Calculated properties

* ZnGaInO₄ [P2/m], zinc antisite on the indium site, Ga and Zn ordered in rows, charge +1, spin 1, on the In site with 6 O at a mean 2.19 Å, about Cs symmetry, nucleus: Ga with 5 O at 1.87 to 2.16 Å, 3.92 Å from the atom with the most spin: PBEsol on HSE06 geometries (remark: the isotropic part lacks core polarization) Fermi contact term for ⁶⁹Ga -6.64 MHz, ⁶⁹Ga anisotropic hyperfine parameter b (A∥ = a + 2b) -0.12 MHz
* gaseous EtCp⁺, triplet, cation of: ethylcyclopentadienyl radical: ωB97X-D3(BJ) (remark: a ground state's spin is unsure) Hirshfeld Nα − Nβ for the CH₂ group 0.09, Hirshfeld spin population of the carbon atom with no attached hydrogen 0.34, min. Hirshfeld spin pop., single CH unit 0.36, highest CH group spin population (Hirshfeld) 0.43
* elementary step SiH₂SiH₂_ad → 2 SiH₂_ad on Si-terminated TaSi₂(10-12): optB88-vdW//rev-vdW-DF2 (remark: the same calculation in rev-vdW-DF2 missed its lab check; an adsorbate has partly split) energy barrier for the surface reaction from the adsorbed initial state 0.27 eV
* the (11-24)[1-100] symmetric tilt grain boundary in hcp Zr: LAK + Landauer transport (remark: the same calculation in r2SCAN missed its lab check; a lower structure may exist; may depend on the cell's size; the boundary changed form in its last relaxation) Sharvin-corrected specific resistance 5.97 fΩ m², average probability of electron reflection 75.9 %, Landauer conductance divided by cross-sectional area 0.1273 ×10¹⁵ S/m²
* the gas-phase reaction SnH3Cl → SnH2Cl + H: a collision-limit estimate on CCSD(T)//PBE0-D3(BJ) (remark: not checked against measurements) upper-bound log10 k(p→∞) at 200 °C, with k in s⁻¹ -17.5, upper-bound log10 k(p→∞) at 300 °C, with k in s⁻¹ -11.5, upper-bound log10 k(p→∞) at 400 °C, with k in s⁻¹ -7.2
* two-atom system of uncharged Xe and Os in free space, lowest-energy electronic solution found, vs. two non-interacting atoms: scalar-relativistic LDA (remark: not checked against measurements; lacks spin-orbit coupling, which matters here) interaction energy ΔE_int at 1.2 Å 136.0 eV, interaction energy ΔE_int at 1.3 Å 88.45 eV, interaction energy ΔE_int at 1.4 Å 57.32 eV, interaction energy ΔE_int at 1.5 Å 37.13 eV, interaction energy ΔE_int at 1.6 Å 23.97 eV, interaction energy ΔE_int at 1.8 Å 9.607 eV
* 1H-WS₂ monolayer, free-standing, with one top-side S point vacancy and one Nb atom: RPBE on r2SCAN+rVV10 geometries (remark: not checked against measurements; from below, a trap on the path costs more to leave) Eb(top→bottom) through the sheet, referenced to the landing site 4.32 eV, Eb(bottom→top) through the sheet, referenced to the landing site 1.59 eV
* the aqueous cleavage of the Si-N bond of Si(CH3)(NH2)2-NHSiH3 (a cluster model of SiCN) by F⁻, 3 further explicit waters, etchant at 1 mol/L, associative path: ωB97M-V/SMD//B3LYP-D4 (remark: this method missed its lab check) electronic energy of the post-reactive complex measured from the reactants at infinite separation -11.8 kJ/mol
* gas-phase reaction Al(C2H5)2(dmap) → AlH(C2H5)(dmap) + C2H4, dmap: 1-dimethylamino-2-propoxide: r2SCAN+rVV10//PBE0-D3(BJ) (remark: the same calculation in ωB97M-V missed its lab check on main-group barriers) activation enthalpy at 298 K (one step) 186.0 kJ/mol
* a-Al₂O₃ (7.2 OH/nm²), Cl atom (bonded to Zr, and to Al of the surface) of intact adsorbed ZrCl4, adsorption density 0.90 nm⁻²: r2SCAN+rVV10 (remark: one small patch, and a learned potential made the glass; the surface is metastable, as it has a lower form; a bond of the surface opens) interatomic distance between bonded Cl and Zr atoms 2.63 Å, adsorbate–substrate bond distance d(Cl–Al) 2.35 Å, z coordinate relative to the highest non-hydrogen atom of the slab without adsorbate 0.3 Å
* the gas-phase ligand exchange Ni(CH2CHCH2)Cp + Si2H6 → NiHCp + CH2CHCH2SiH2SiH3: ωB97M-V//ωB97X-D3(BJ) κ_Eckart (singlet path, highest TS, 100 °C) 0.92, κ_Eckart (singlet path, highest TS, 200 °C) 0.94, κ_Eckart (singlet path, highest TS, 300 °C) 0.95, κ_Eckart (singlet path, highest TS, 400 °C) 0.95
* gas-phase reaction NbI5 + H2O → NbI4(OH) + HI: r2SCAN-D4//PBE0-D3(BJ) (remark: not checked against measurements; the barrier from the reactants' complex may be much higher) HTS − ΣH(separated reactants) at 298 K, one step 12.6 kJ/mol
* Re on Rh(111) in pseudomorphic registry: rev-vdW-DF2 (remark: the same calculation in r2SCAN+rVV10 missed its lab check on wetting) per-atom energy of deposited monolayer 1 relative to the unstrained bulk metal (negative if the film wets the substrate) 0.22 eV, energy change per atom on transferring metal from its unstrained bulk to monolayer 2 -0.09 eV, energy change per atom on transferring metal from its unstrained bulk to monolayer 3 -0.01 eV, first-monolayer wetting energy per unit area relative to the bulk metal (negative = wetting) 0.55 J/m2, Eb per atom at 1 ML vs. free atoms (positive = bound) 7.87 eV, subsurface burial energy of the first monolayer, per atom (negative if burial is favored) -0.70 eV
* short-circuited TiN(111)/Hf₀.₅Zr₀.₅O₂(001)/TiN(111) capacitor with a polar Pca2_1 film and Ti-terminated electrodes, 8 cation planes thick, ordered alloy, rock-salt TiN strained to fit the film, abrupt single-domain model, polarization counted from cubic fluorite, with 1/2 O removed for each outermost cation at its top interface, polarized toward the top interface: PBEsol on r2SCAN+rVV10 geometries (remark: not checked against measurements; the film became distorted at an interface) out-of-plane electric field in the film (negative when opposite to the polarization) -1.0 MV/cm
* atomic F adsorbed on amorphous SiO2 with 2.1 OSiMe3 and 2.1 OH per nm², 0.69/nm² coverage: r2SCAN+rVV10 (remark: one small patch, and a learned potential made the glass; the surface is metastable, as it has a lower form; at best metastable, as a reacted form is lower in r2SCAN+rVV10; a bond of the surface opens) distortion energy of the surface on adsorption 5.56 eV, interaction energy (E_int) of the distorted fragments, adsorbate and surface -7.34 eV, nonlocal dispersion contribution to the adsorption energy -0.05 eV, zero-point vibrational energy difference upon adsorption 0.07 eV, largest harmonic wavenumber of the adsorbed species 938 1/cm
* gaseous MoF4, name: molybdenum tetrafluoride: binary-encounter-Bethe (BEB) theory on Hartree-Fock orbitals with an ωB97M-V threshold (remark: not checked against measurements; Hartree-Fock's electronic state may differ from DFT's) total EI cross section (100 eV) 7.39 Å², total EI cross section (200 eV) 6.96 Å², total EI cross section (500 eV) 4.69 Å², total EI cross section (1000 eV) 3.01 Å²